| Formula | Symmetry | Case | Method | Remark | Result |
|---|---|---|---|---|---|
| Ga$_3$P$_2$As | I-4m2, #119 | (001) biaxial strain, ε = -1% | PET-OMat-S (machine-learned potential) | without LO-TO splitting | highest Γ-point phonon frequency 358 cm-1 |
| Cd$_2$Mg$_4$S$_5$Se | R3m, #160 | - | LDA+U | - | calculated lowest direct bandgap 1.820 eV |
| Sc2PBi | P63/mmc | - | HISS | - | compression modulus 85 GPa |
| TiRh$_2$Ga | I4/mmm, #139 | - | vdW-DF-C09 | - | V/N 14.0 Å^3/atom |
| AuSnSb | F-43m | - | AM05 | - | V/N 25.3 Å^3/atom |
| LaCuSb | I4$_1$md, #109 | same cell size and shape as LaPtSb | r2SCAN | - | mean NN distance 2.855 Å; ⟨d$_{NN}$⟩ (Cu site, 3-fold coordination) 2.610 Å |
| BaSrLaNbO6 | Cm | - | r2SCAN | doubtful: the cell and its end members may not have kept one structure | ΔE$_{mix}$ vs. C2/m Ba$_2$LaNbO$_6$ and C2/m Sr$_2$LaNbO$_6$ 5.012 meV per atom |
| Ag$_2$HgGeSe$_2$Te$_2$ | Fmm2, #42 | +1.5% [100] uniaxial strain | r2SCAN | - | longest center-to-vertex distance in the Se coordination polyhedron 2.853 Å; average lateral strain -0.535 % |